Computed values

Task: estimate the mBEEF result for a (1 0 1)-oriented surface of rubidium hexachlorotellurate(IV) (I4/m) (17.7 Å thick film) (remark: doubtful: it includes the strain energy of another functional's geometry).
Answer: surface energy 0.09 J/m²

Q: What does CAM-B3LYP give for a Zr substitutional on Ti (Zr_Ti) in Cs₂TlTiCl₆ (Fm3̄m) (sublattice concentration 1/4)?
A: The total spin magnetic moment of the cell is 4 μB and the largest atomic spin magnetic moment is 1.147 μB.

Task: estimate the r2SCAN+D4 result for an ultrathin sheet of ordered BiSbS₁.₅Te₁.₅ (P2/m) (number of layers: 1).
Answer: calculated minimum direct band gap 0.576 eV

Q: What does r2SCAN give for a neutral F interstitial in CdZnGeO4 (Cm) (28-atom cell)?
A: The largest displacement of a host atom is 0.190 angstrom.

Q: What does r2SCAN+SOC give for Sr2Ir4GeSb3 (P-4m2) (remark: doubtful: the average over energy may be far from the value at the Fermi level itself, and can even change the other way)?
A: The electronic density of states near the Fermi level (within about 0.4 eV) is 0.497 states/eV per atom.

Task: estimate the SG4 result for Nb₂AgF₁₂ (P1̄) (remark: doubtful: it includes the strain energy of another functional's geometry).
Answer: enthalpy of formation -2.61 eV atom⁻¹

Task: estimate the PBEsol+DMFT result for Fe₃Ni₈(0 0 1) surface (C2/m) (8.6 Å thick film).
Answer: largest long-lived d-shell local moment in the paramagnetic state 2.704 μB and largest instantaneous d-electron local moment 2.857 μB

Q: What does PBEsol give for BaMgPt₂Al(1 0 0) surface (I4̄m2) (8.6 Å thick film) (remark: doubtful)?
A: The electronic density of states near the Fermi level (within about 0.2 eV) is 0.476 states/eV per atom.

Task: estimate the HSE06 result for a Mg substitutional on Zn (Mg_Zn) in Cd₂ZnSSe₂ (Cmc2₁) (sublattice concentration 1/6).
Answer: calculated width of the largest electronic gap close to EF 2.040 eV and calculated E_LUMO − E_HOMO 2.040 eV

Q: What does LDA give for an ultrathin sheet of ZrSnS₂Te₂ (Pm) (layer count 2)?
A: The electronic density of states near the Fermi level (within about 0.2 eV) is 0.259 states/eV per atom.

Task: estimate the r2SCAN result for a Mo substitutional on Cd (Mo_Cd) in stannite-type Cu₂CdSnTe₄ (sublattice concentration 1/4) (remark: doubtful: the moment doesn't fit the electron count, so bands are partly filled on this k-mesh).
Answer: total spin magnetic moment of the cell 1.618 μB and largest atomic spin magnetic moment 1.117 μB

Task: estimate the PBEsol result for HfNi8 (I4/mmm).
Answer: compression modulus 214 GPa

Task: estimate the r2SCAN+D3(BJ) result for a neutral H interstitial (Hᵢ) in ordered InSe₀.₇₅S₀.₂₅ (P3m1) (32-atom supercell) (remark: doubtful: the moment doesn't fit the electron count, so bands are partly filled on this k-mesh).
Answer: total spin magnetic moment of the cell 0.559 μB and largest atomic spin magnetic moment 0.053 μB

Task: estimate the HSE12s result for an ultrathin sheet of LiH₂N.
Answer: calculated width of the largest electronic gap close to EF 4.286 eV and calculated E_LUMO − E_HOMO 4.286 eV

Q: What does HISS give for the (100) surface of Cs2MnF2Cl4 (I4/mmm) (10.3 Å film)?
A: The calculated energy band gap is 2.12 eV.

In experiments on KAs2 (phase not stated), the formation enthalpy is -127.2 kJ/mol, or -0.4394 eV/atom (298 K).
Task: estimate the MACE-MPA-0 (machine-learned potential) result for KAs₂ (C2/m).
Answer: enthalpy of formation -0.33 eV atom⁻¹